DFT results

Formula; System; Theory; Remark; Minimum bond distance r_min(O–H) [Å]; Longest O-H bond distance [Å]; Minimum bond distance r_min(O–Mg) [Å]; Longest O-Mg bond distance [Å]; H-to-acceptor separation in the shortest hydrogen bond donated to oxygen [Å]
hydroxylated (111)-oriented MgO slab with 13.1 bridged OH groups per nm²; "surface O atom (bonded to 2 H and 3 Mg; donating 2 H bonds to O; 0.3 Å above the adsorbate-free surface's top heavy atom) beside reacted WF6 (split into F5OW (with O from the slab, with no bond to the surface) and F (on Mg)), at a coverage of 1.09/nm²"; r²SCAN+rVV10; other products may be lower; 0.99; 1.01; 2.16; 2.35; 1.62